{"compound": "SrNi2Ga9", "space_group": "P6/mmm", "system": "Cd substituting for Ga (2-fold site), 1 in 18", "method": "r2SCAN+SOC", "density of states within about 0.4 eV of the Fermi level [states/eV per atom]": 0.315}
{"compound": "intermetallic CaCo2Sn2", "space_group": "No. 139", "method": "DFT (r2SCAN)", "volume [Å³/atom]": 19.8}
{"compound": "Mg15YC16N32", "space_group": "No. 166", "method": "HISS", "remark": "doubtful", "largest spin moment on one atom [μB]": 0.039}
{"compound": "zirconium titanium molybdenum carbide (ZrTiMo2C4)", "space_group": "No. 12", "system": "(010) slab, slab thickness = 7.7 Å", "method": "DFT-LDA", "work function [eV]": 4.13}
{"compound": "barium strontium chromium oxide (BaSrCrO4)", "space_group": "No. 11", "system": "(110) slab, slab thickness = 8.0 Å", "method": "DFT (r2SCAN)", "ionization energy [eV]": 2.64}
{"compound": "intermetallic Ca5Mg4Al", "space_group": "No. 123", "method": "PET-OMat-S (machine-learned potential)", "volume [Å³/atom]": 29.9}
{"compound": "zirconium gallium nitride (Zr3GaN2)", "space_group": "No. 194", "system": "As on the N site (As_N), 1 in every 12 substituted", "method": "PET-MAD-S 1.6 (machine-learned potential)", "substitution energy [eV]": 3.79}
{"compound": "strontium lanthanum zinc silicide (SrLaZn2Si2)", "space_group": "No. 164", "system": "(11-20) slab, slab thickness = 10.5 Å", "method": "WC", "density of states within about 0.2 eV of the Fermi level [states/eV per atom]": 0.516}